First-principles data

crystal	space group	case	theory	remark	result
Sc3BiSeTe5	Cm	-	DFT-LDA	-	cell volume per atom 28 Å3/atom
RuCu7	P4/mmm	-	DFT (PBEsol)	-	room-temperature resistivity 20 micro-ohm cm
In4AlPBi4	I-4m2	-	DFT-LDA	doubtful: it includes the strain energy of another functional's geometry	ΔE_f 0.1 eV per atom
TaAsO5	P4/nmm	-	DFT (PBEsol)	-	cell volume per atom 13 Å3/atom
GeSnTeSe	Cm	-	r2SCAN meta-GGA	-	electron band mass 0.17 m0
Cd3PbTe4	Pmm2	-	HSE06 hybrid DFT	-	ΔE_f -0.5 eV per atom
Ta2MoB4	Immm	-	DFT (PBEsol)	-	calculated electronic band gap 0.0 eV
Fr2CuF5	P4/mmm	-	HSE06 hybrid DFT	-	lowest ω_opt(Γ) (< 0 if imaginary) 38.17 cm^-1
ScCu4Ga	F-43m	-	DFT (PBEsol)	-	Hill-averaged shear modulus G_H 63.22 GPa; E_Hill 164.1 GPa; elastic constant C11 197.6 GPa; elastic constant C12 104.0 GPa; elastic constant C44 77.33 GPa; Poisson's ratio (Hill) 0.298
IrPtAl2	Fm-3m	-	MS1	-	density of states N(E) averaged over approximately E_F ± 0.2 eV 0.591 states/eV per atom; Fermi velocity averaged over the Fermi surface 5.143 10⁵ m/s
AuHg2BSe2S2	Pmn21	-	r2SCAN meta-GGA	without LO-TO splitting	highest optical phonon frequency at Γ 655 cm^-1
NiPt	Pm-3m	-	DFT-LDA	without LO-TO splitting	highest optical phonon frequency at Γ 224 cm^-1
InAl3P3As	Pmm2	pressure: 1.5 GPa	MN15	-	calculated electronic band gap 3.2 eV
HfZrSn2S8	I-4m2	-	r²SCAN+SOC	-	cell volume per atom 24 Å3/atom
Ru3Ni2Al5	P4/mmm	-	MACE-MPA-0 (machine-learned potential)	-	lowest ω_opt(Γ) (< 0 if imaginary) 81.83 cm^-1
Hf3NbCN3	Pmmm	keeping the Hf3ZrCN3 lattice	r²SCAN+SOC	-	density of states N(E) averaged over approximately E_F ± 0.2 eV 0.304 states/eV per atom
RbKBr2F2	Cmcm	(100) plane strained biaxially by +3%	r2SCAN meta-GGA	without LO-TO splitting	highest optical phonon frequency at Γ 274 cm^-1
HfNiCuIn	F-43m	-	PET-OMat-S (machine-learned potential)	-	cell volume per atom 16 Å3/atom
Rb2Fe3IrAs4	C222	-	DFT (PBEsol)	doubtful	cell volume per atom 21 Å3/atom
FrLiS	Cmcm	-	rMS-RPBEl	-	cell volume per atom 40 Å3/atom
SrCuGaN	P4/nmm	-	PET-MAD-S 1.6 (machine-learned potential)	-	bulk modulus B 82 GPa
Ge2BiGaSe5	Cm	-	evGW0@r²SCAN	-	calculated E_g (direct) 1.296 eV
Sn3MgSe2Te2	R3m	-	DFT (PBEsol)	-	ΔE_f -0.5 eV per atom
rhombohedral BS	-	-	r²SCAN+rVV10	-	ΔE_f -0.5 eV per atom